compound  space group  functional  remark  result
La3Pt7B2  R-3m, #166  DFT-r2SCAN  -  ρλ figure of merit along the worst transport axis 26.5 ×10⁻¹⁶ Ω m²
Sr3Ir4Ge4  I-43m, #217  DFT-r2SCAN  -  λ_dip (reflectance) 440 nm; reflectance at the dip minimum 32 %
Ti3Se4  C2/m, #12  DFT-r2SCAN  -  average net Bader charge per Ti atom 1.51 e; average net Bader charge per Se atom -1.13 e
Au14ZnGa  Cmmm, #65  DFT-r2SCAN  -  zz component of the Zn electric-field-gradient tensor in its principal axis system -0.61 ×10²¹ V/m²; (V_xx − V_yy)/V_zz at the Zn site 0.45; magnitude of e²qQ/h at the Zn site 1.80 MHz; highest ν_NQR(Zn) 0.521 MHz; zz component of the Ga electric-field-gradient tensor in its principal axis system 0.88 ×10²¹ V/m²; (V_xx − V_yy)/V_zz at the Ga site 0.04
Zr2Cd  I4/mmm, #139  DFT-r2SCAN  -  number of electrons outside the atoms per formula unit 0.08
MgCuZn4  Pmma, #51  DFT-r2SCAN  -  real part of the dielectric function at 633 nm -14; ε_2 at 633 nm 30
HfTi4Zn5  P4/mmm, #123  DFT-r2SCAN  metallic, and in good metals electrons carry most of the heat  K/G 2.08; longitudinal sound velocity 5.12 km/s; speed of sound (transverse waves) 2.77 km/s; average sound velocity 3.09 km/s; Θ_D 368 K; minimum lattice thermal conductivity κ_min 0.95 W/(m K)
Cu8Al2Ge  C2/m  DFT-r2SCAN  -  ρλ figure of merit along the worst transport axis 10.3 ×10⁻¹⁶ Ω m²
Na2Gd2Ti3O10  I4/mmm  DFT-r2SCAN  -  average spin moment per Gd atom including induced moments 7 μ_B
Ca2Pd12P7  P-3, #147  DFT-r2SCAN  -  Fermi-level DOS projected onto Ca 3d orbitals (per eV per Ca atom) 0.35; Fermi-level DOS projected onto Pd 4d orbitals (per eV per Pd atom) 0.43; Fermi-level DOS projected onto P 3p orbitals (per eV per P atom) 0.60
HfTi3C2  P-3m1, #164  DFT-r2SCAN  -  bandgap calculated with spin–orbit coupling (SOC) 0.00 eV
Na3Np4O12  R-3, #148  r2SCAN+U  -  volume per atom 14.9 Å^3/atom
C7H9Cl2GaN  C2/m, #12  r2SCAN+rVV10  -  average net Bader charge per N atom -1.41 e; average net Bader charge per H atom 0.07 e; average net Bader charge per Ga atom 1.15 e; average net Bader charge per C atom 0.14 e; average net Bader charge per Cl atom -0.64 e
Ba5PuN4H2  Amm2, #38  DFT-r2SCAN  -  hole effective mass along [010] 2.2 m_0; c-axis hole mass m_h,c 3.9 m_0
NaSr2InBr6  R3  r2SCAN+rVV10  -  theoretical E_g 3.57 eV
Sr3BiS4  I4/mmm  r2SCAN+rVV10  -  optical absorption per unit volume of a small spherical particle in water between 400 and 700 nm 15 μm²/μm³; optical absorption per unit volume of a small spherical particle in water between 700 and 1350 nm 24 μm²/μm³
ZrGe  Fm-3m  DFT-r2SCAN  -  N(E_F) 0.20 per eV per atom
MgAu2Al  P4/mmm, #123  DFT-r2SCAN  -  N(E_F) including spin-orbit coupling 0.24 per eV per atom
La4CuSn8  Pmm2, #25  DFT-r2SCAN  -  average net Bader charge per La atom 1.42 e; average net Bader charge per Cu atom -0.44 e; average net Bader charge per Sn atom -0.65 e
Sr2Pd3Al4Ge  P-4m2, #115  DFT-r2SCAN  -  4p-projected electron count per Ge site in the occupied bands 3.1; band center ε_4p − E_F of occupied Ge states -3.40 eV
CaNiCu2  R-3m  DFT-r2SCAN  -  reflectivity for light of wavelength 450 nm 54 %; reflectivity for light of wavelength 550 nm 55 %; reflectivity for light of wavelength 633 nm 55 %; reflectivity for light of wavelength 650 nm 55 %
Pt3Zn2Al  Cmmm, #65  DFT-r2SCAN  -  intraband plasma frequency 7.18 eV; rms Fermi velocity ⟨v_F²⟩^(1/2) 12.1 ×10⁵ m/s; ρ_0 × λ 12.0 ×10⁻¹⁶ Ω m²; min. plasma freq. 5.85 eV; maximum plasma energy ħω_p 9.06 eV; resistivity–mean free path product along the best axis 7.64 ×10⁻¹⁶ Ω m²
LaRhSn  P-62m, #189  DFT-r2SCAN  -  5d-projected electron count per La site in the occupied bands 2.2; band center ε_5d − E_F of occupied La states -2.31 eV; 4f-projected electron count per La site in the occupied bands 0.2; band center ε_4f − E_F of occupied La states -1.59 eV; 4d-projected electron count per Rh site in the occupied bands 8.4; band center ε_4d − E_F of occupied Rh states -2.19 eV
Rb2KYBr6  P21/c, #14  r2SCAN+rVV10 shifted to the HSE06 gap  -  long-wavelength limit of the optical refractive index n_∞ 1.70; electronic part of the relative permittivity (ε_el) 2.88; real refractive index (589 nm) 1.73; long-wavelength birefringence 0.006; refractive-index anisotropy at 589 nm 0.007; Abbe number (ν_d) 34
Dy2AlGe2  P4/mbm, #127  DFT-r2SCAN  -  mean imaginary part of the interband dielectric function from 800 to 2500 nm 23
Mg3Fe3O8  R-3m, #166  r2SCAN+U  -  perceptual lightness L* 42; CIELAB red-green coordinate a* -4; CIELAB b* (+ yellow, − blue) -10; colour coordinate C* (CIELAB) 11
Ti2N  P-3m1  DFT-r2SCAN  -  real part of the dielectric function at 633 nm 2.7; ε_2 at 633 nm 21
Tl2CrHf2S6  C2/m  r2SCAN shifted to the HSE06 gap  -  theoretical absorption edge offset above E_g 0.13 eV; E_onset (direct absorption, α = 10/μm) 1.60 eV; linear absorption coefficient (direct transitions, 589 nm) 17 per μm; η_max of an ideal 0.5 μm thick solar cell (direct transitions only) 29.6 %
delta-WN  -  DFT-r2SCAN  -  N(E_F) 0.49 per eV per atom
La6Rh3Sn  P21/m, #11  DFT-r2SCAN  -  La–Rh nearest-neighbor distance 2.78 Å; La–Sn nearest-neighbor distance 3.30 Å
Sc2TaFe2  Cmmm, #65  DFT-r2SCAN  -  magnitude of m_s(Fe) with SOC 1.10 μ_B
K4Mg3MnF12  Im-3m, #229  r2SCAN+U  -  3p-projected electron count per K site in the occupied bands 6.0; occupied K 3p band center relative to the valence band maximum -12.20 eV; 3d-projected electron count per Mn site in the occupied bands 5.1; occupied Mn 3d band center relative to the valence band maximum -1.61 eV; 2p-projected electron count per F site in the occupied bands 5.8; occupied F 2p band center relative to the valence band maximum -4.03 eV